Ga1 In1 P2 S8 (space group P222, orthorhombic) by HSE06 → computed band gap 3.64 eV